Calculated properties

Within GGA-PBEsol, MoNb2TiN4 (P-6m2) (remark: doubtful: it includes the strain energy of another functional's geometry) is found to have an enthalpy of formation of -1.37 eV/atom.
Within r²SCAN, Ga2AlPAs2 (P1) (remark: doubtful) is found to have a me* of 0.37 mₑ.